Q: What does harmonic transition-state theory on optB88-vdW//rev-vdW-DF2 give for *AlHCl → *AlH + *Cl over Cu(111) (remark: the same calculation in rev-vdW-DF2 missed its lab check on barriers)?
A: The log10(k_1/s⁻¹), forward step, T = 200 °C is 7.8, the log10(k_1/s⁻¹), forward step, T = 300 °C is 8.6, the log10(k_1/s⁻¹), forward step, T = 400 °C is 9.2 and the log10 of the reverse rate constant in s⁻¹ at 300 °C, per site at unit coverages is 12.1.

Q: What does DFT-r2SCAN give for a Ga atom (bonded to 4 O; 2.63 Å from the defect) at interstitial H (charge -1; as H on metal; nearest metals Ga at 1.5 Å, Ga at 2.6 Å, Ga at 2.9 Å, In at 2.9 Å and In at 3.3 Å) in amorphous In-Ga oxide (In:Ga = 2:1) (remark: such values missed their lab check; a learned potential made the glass; usually not the lowest form at this charge; includes a lasting rearrangement of the glass)?
A: The C_Q(⁷¹Ga) is 13.3 MHz and the EFG tensor asymmetry is 0.52.

Q: What does ωB97M-V/SMD//B3LYP-D4 give for the Si–Si oxidation reaction between the HO₂⁻ anion and the SiH₂F–SiH₃ molecular cluster model of silicon in water (reactants plus 3 explicit H2O, etchant conc. 1 M, multistep oxidative route) (remark: this method missed its lab check)?
A: The Gibbs free energy barrier at 25 °C (largest rise from the reactants or any preceding minimum) is 33.8 kJ mol⁻¹ and the decadic logarithm of the Eyring–Polanyi rate per bond in s⁻¹ at 25 °C with etchant at 1 mol dm⁻³ is 6.9.

Task: estimate the r2SCAN+rVV10 with PBEsol's Born charges and ε∞ result for rock-salt MgO with 6 Be for Mg in 16 formula units (one quasi-random cell, stress-free, space group P1, pseudocubic axes a ≤ b ≤ c, single domain at 0 K and fixed strain) (remark: not checked against measurements; the rock-salt cell is probably only metastable; the rock-salt cell is far from its ideal form; r2SCAN+rVV10 misses the rise in permittivity seen in real (Be,Mg)O films).
Answer: large-signal permittivity along b over ±1 MV/cm 11.0, induced polarization ΔP_b at 1 MV/cm (E ∥ b, polarity with the weaker response) 0.88 μC cm⁻², charged energy density for a b-axis field of 1 MV/cm with the dielectrically stiffer polarity 0.44 J/cm³, induced polarization along b at 1 MV/cm for the field polarity with the larger response 0.89 μC cm⁻² and energy storage density at 1 MV/cm along b, in the softer direction 0.44 J/cm³

Task: estimate the r2SCAN+rVV10//rev-vdW-DF2 result for the fragmentation of surface-bound AlCp(N(CH₃)₂)2 into Al(N(CH₃)₂)2 and cyclopentadienyl adsorbates on the aluminum/rhodium-terminated (110) facet of RhAl (remark: this method puts whole depositions too far uphill).
Answer: reaction energy relative to isolated adsorbed species, without coadsorbate interactions -0.35 eV

Q: What does transition-state theory on rev-vdW-DF2//r2SCAN+rVV10 give for the reaction HfCp(NMe2)3 → C11H22HfN3* + H* (by C-H scission; HfCp(NMe2)3 = (cyclopentadienyl)tris(dimethylamido)hafnium) at a full inhibitor layer of N,N-dimethylaniline (bound by PhNMe2 → C8H10N* + ½ H2; 1.9 per nm²), less one molecule per cell, on pristine Ru(0001) (10 Pa gas pressure, 1.57 nm² cell) (remark: not checked against measurements; with estimated vibrations)?
A: The log10 of the first-order rate constant for reaction of the adsorbed species, in s⁻¹, at 250 °C is 9.7, the log10 of the back-reaction rate constant in s⁻¹ at 250 °C is 5.7 and the log10 of the reaction probability per surface collision at 250 °C is -0.2.

Q: What does HSE06+rVV10 on r2SCAN+rVV10 geometries give for Sn adatom on freestanding 1T-PtSe₂ (monolayer) with an isolated Pt vacancy (remark: the same calculation in r2SCAN+rVV10 missed its lab check; the atom pulls one of the sheet's from its place; a much deeper state that heals the lattice may be missing; a lower state that displaces an atom of the sheet isn't counted)?
A: The binding energy at the most stable site, relative to the free atom (positive = bound) is 4.09 eV and the most favourable site energy, adatom on the perfect sheet taken as zero is -2.49 eV.

Q: What does ωB97M-V without VV10//ωB97X-D3(BJ) give for gaseous Mo(EtCp)2 (name: bis(ethylcyclopentadienyl)molybdenum) (remark: not checked against measurements)?
A: The mean static electronic polarizability ⟨α⟩ is 27.6 Å^3.

Q: What does ωB97M-V//r2SCAN+rVV10 give for the reaction C3H8(g) → CH(CH3)2* + H* (dissociative adsorption; CH(CH3)2 goes to the Si atom and H to the C atom) at an atom of a step's edge and a top atom bonded to it (bare C and bare Si) on otherwise H-covered 4H-SiC(0001) with bilayer steps (2.62 nm² cell) (remark: not checked against measurements)?
A: The binding energy before reaction (negative if bound) is -0.45 eV and the energy of reaction, from isolated reactants to product is -2.87 eV.

Q: What does ωB97M-V//ωB97X-D3(BJ) give for dissociative electron capture by gaseous PtOCl₂ to give PtOCl⁻ and atomic chlorine (remark: not checked against measurements; a ground state's spin is unsure)?
A: The thermodynamic threshold energy at 0 K is -1.49 eV.

Q: What does DFT-r2SCAN give for an O atom (bonded to 1 In, 1 Ga and 2 Zn; 3.69 Å from the defect) at an O vacancy (charge +2; the missing O was bonded to 2 In and 2 Zn; nearest metals In at 2.0 Å, Zn at 2.3 Å, Zn at 2.3 Å, In at 3.0 Å and Zn at 3.4 Å) in a-InGaZnO (In:Ga:Zn = 3:1:1) (remark: not checked against measurements; a learned potential made the glass; includes a lasting rearrangement of the glass; without the cell's charged background, about 0.2 eV higher per unit of positive charge; with the core hole its sign may differ)?
A: The O 1s binding energy shift without final-state effects, relative to the O average in the defect-free film is -0.17 eV and the initial-state ΔBE(O 1s) vs. the same atom without the defect is 0.05 eV.

Task: estimate the r2SCAN on r2SCAN+rVV10 geometries result for intact adsorbed SiMe3(OMe) on bare, unpassivated (100) TiN (θ = 0.86 nm⁻²).
Answer: Φ (with adsorbate) 2.05 eV